{"formula": "trigonal KGeVCl₆", "sg": "#149", "xc": "TASK", "magnetic moment [Bohr magnetons per atom]": 0.22}
{"formula": "LiFeHfTiO6", "sg": "R3", "xc": "WC", "magnetic moment [Bohr magnetons per atom]": 0.50}
{"formula": "hexagonal intermetallic TiPdIn (101̄0) surface", "sg": "#189", "case": "11.0 Å film", "xc": "HSE", "magnetic moment [Bohr magnetons per atom]": 0.30}
{"formula": "rhombohedral intermetallic FePd₃", "sg": "#166", "xc": "GGA-PBEsol", "magnetic moment [Bohr magnetons per atom]": 0.95, "experimental value": "FePd3 (Cu3Au type, Pm-3m): saturation moment per atom 1 μB (approximate value)"}
{"formula": "orthorhombic cesium uranium titanium telluride (CsUTiTe₅)", "sg": "#51", "xc": "r²SCAN", "magnetic moment [Bohr magnetons per atom]": 0.27}
{"formula": "monoclinic vanadium niobium oxide (VNbO₄)", "sg": "#12", "xc": "DFT-LDA", "magnetic moment [Bohr magnetons per atom]": 0.33}
{"formula": "tetragonal intermetallic CoNi₅ (110) surface", "sg": "#123", "case": "3.5 Å film", "xc": "GGA-PBEsol", "magnetic moment [Bohr magnetons per atom]": 0.88}
{"formula": "CePt3B", "sg": "Pm-3m", "xc": "v2-sregTM", "magnetic moment [Bohr magnetons per atom]": 0.14}
{"formula": "L12 Fe₃Ge", "xc": "WC", "magnetic moment [Bohr magnetons per atom]": 1.56, "experimental value": "saturation moment per atom 1.65 μB (cubic)"}
{"formula": "monoclinic chromium iron antimonide (CrFeSb₄)", "sg": "#10", "case": "(110) surface plane, 5.5 Å film", "xc": "GGA-PBEsol", "magnetic moment [Bohr magnetons per atom]": 0.27}
{"formula": "monoclinic intermetallic Ru₂Co₃Ni₂ (010) surface", "sg": "#8", "case": "3.6 Å film", "xc": "HSE", "magnetic moment [Bohr magnetons per atom]": 1.72}
{"formula": "ZrNbFe3Co", "sg": "R3m", "xc": "mBEEF", "remark": "not the ground state; doubtful", "magnetic moment [Bohr magnetons per atom]": 0.79}
{"formula": "monoclinic zirconium vanadium nitride (Zr₂VN₂)", "sg": "#12", "case": "(100) surface plane, 9.0 Å film", "xc": "HSE", "remark": "doubtful", "magnetic moment [Bohr magnetons per atom]": 0.31}
{"formula": "orthorhombic potassium samarium fluoride (KSmF₄)", "sg": "#62", "xc": "GGA-PBEsol", "magnetic moment [Bohr magnetons per atom]": 0.83}
{"formula": "monoclinic platinum vanadium telluride (PtV₂Te₆)", "sg": "#12", "case": "nanosheet, 2 layers", "xc": "r²SCAN+D3(BJ)", "magnetic moment [Bohr magnetons per atom]": 0.35}
{"formula": "monoclinic CoBaS₂O₈", "sg": "#12", "xc": "GGA-PBEsol", "magnetic moment [Bohr magnetons per atom]": 0.25}
{"formula": "hexagonal MnHf₃Sc₃TeSe", "sg": "#174", "xc": "SCAN+rVV10", "magnetic moment [Bohr magnetons per atom]": 0.24}
{"formula": "rhombohedral silver copper fluoride (AgCuF₆)", "sg": "#148", "xc": "PBEsol+U", "remark": "doubtful: the run may have ended in a false, metastable or unconverged electronic or spin state", "magnetic moment [Bohr magnetons per atom]": 0.01}
{"formula": "CrNi5", "sg": "P4/mmm", "xc": "optB86b-vdW", "magnetic moment [Bohr magnetons per atom]": 0.31}
{"formula": "tetragonal intermetallic MnFe₂Ni₃ (101) surface", "sg": "#123", "case": "7.2 Å film", "xc": "GGA-PBEsol", "remark": "doubtful", "magnetic moment [Bohr magnetons per atom]": 1.39}
{"formula": "rhombohedral titanium iron cobalt antimonide (Ti₂FeCoSb₂)", "sg": "#160", "case": "(112̄0) surface plane, 4.1 Å film", "xc": "r²SCAN", "remark": "doubtful", "magnetic moment [Bohr magnetons per atom]": 0.17}
{"formula": "monoclinic sodium lithium neptunium oxide (Na₂Li₂NpO₅)", "sg": "#8", "case": "(010) surface plane, 6.7 Å film", "xc": "HSE12s", "magnetic moment [Bohr magnetons per atom]": 0.10}
{"formula": "monoclinic barium iridium oxide (Ba₃IrO₆)", "sg": "#12", "case": "(010) surface plane, 12.0 Å film", "xc": "r²SCAN", "remark": "not the ground state", "magnetic moment [Bohr magnetons per atom]": 0.30}
{"formula": "FeCuO3", "sg": "R-3", "case": "(0001) surface, 9.1 Å film", "xc": "r²SCAN+rVV10", "remark": "not the ground state", "magnetic moment [Bohr magnetons per atom]": 0.60}
{"formula": "InCdTiCl6", "sg": "P312", "case": "(11-20) surface, 6.6 Å film", "xc": "HSEsol", "magnetic moment [Bohr magnetons per atom]": 0.11}
{"formula": "tetragonal intermetallic Rh₄Co₅ (110) surface", "sg": "#139", "case": "10.8 Å film", "xc": "HSE", "magnetic moment [Bohr magnetons per atom]": 1.64}
{"formula": "tetragonal VSiSb (100) surface", "sg": "#129", "case": "5.3 Å film", "xc": "HSE12s", "magnetic moment [Bohr magnetons per atom]": 0.48}
{"formula": "tetragonal intermetallic Pt₅Ni₄Cu (110) surface", "sg": "#123", "case": "7.6 Å film", "xc": "DFT-LDA", "magnetic moment [Bohr magnetons per atom]": 0.37}
{"formula": "Zr4CrZn3", "sg": "P4/mmm", "case": "(110) surface, 6.9 Å film", "xc": "DFT-LDA", "remark": "doubtful", "magnetic moment [Bohr magnetons per atom]": 0.13}
{"formula": "rhombohedral intermetallic MnIr₂Al₄", "sg": "#166", "xc": "PBEsol+SOC", "magnetic moment [Bohr magnetons per atom]": 0.45}
{"formula": "tetragonal Fe₂Ce₂O₃S₂", "sg": "#139", "xc": "HSE", "remark": "doubtful", "magnetic moment [Bohr magnetons per atom]": 0.67}
{"formula": "tetragonal intermetallic FeCo₂Ni (110) surface", "sg": "#99", "case": "5.2 Å film", "xc": "r²SCAN", "magnetic moment [Bohr magnetons per atom]": 1.83}